Calculated properties

At2Cs2KNaO [Immm] by r²SCAN (remark: doubtful: the cell and its end members may not have kept one structure) → mixing enthalpy with respect to I4/mmm Cs2Na2OAt2 and I4/mmm Cs2K2OAt2 -2.319 meV/atom